Calculated properties

Compound; Symmetry; System; Functional; Remark; Result
tetragonal ZnAu2GeTe4; I-4; -; BEEF-vdW; -; mean atomic volume 31.8 Å³/atom
trigonal SrBa2As2; P-3m1; +1.5% biaxial strain parallel to (0001), zero out-of-plane strain; HSE; -; lowest optical phonon frequency at Γ (imaginary shown as negative) 70.46 cm⁻¹
cubic CoIrMnGe; F-43m; at a pressure of 9 GPa; PBEsol+SOC; -; "density of states within about 0.2 eV of the Fermi energy 0.292 states/eV per atom; largest local magnetic moment (spin contribution) 3.245 μ_B; max. abs. orbital moment on a single atom 0.057 μ_B"
scheelite SrWO4; I41/a; -0.75% uniaxial strain along [110]; MACE-MPA-0 (machine-learned potential); -; mean atomic volume 15.4 Å³/atom
rhombohedral Zn4S3Te; R3m; -4.5% uniaxial strain parallel to [0001]; GGA-PBEsol; without LO-TO splitting; maximum zone-center phonon frequency (no LO-TO splitting) 349 cm⁻¹
ScZrGa; I4mm; -; HSE; -; calculated VBM–CBM gap 0.00 eV
Bi3InS6; R3m; -; N12; -; effective mass of electrons 0.24 m_0
chalcopyrite InLiS2; -; -; PET-OMAD-S (machine-learned potential); -; bulk modulus B 38 GPa
orthorhombic InIr2Y2; Immm; +3% (100) biaxial strain; HSE; -; calculated VBM–CBM gap 0.00 eV
trigonal Al3PdFe2; P-3m1; -; DFT-LDA; -; density of states within about 0.4 eV of the Fermi energy 0.799 states/eV per atom
rhombohedral InAl3AsBi3; R3m; in the unit cell of InAl3AsSb3; rMS-RPBEl; -; density of states within about 0.2 eV of the Fermi energy 0.048 states/eV per atom
monoclinic La6N2Se3S; C2; -; PET-OMat-S (machine-learned potential); -; mean atomic volume 24.5 Å³/atom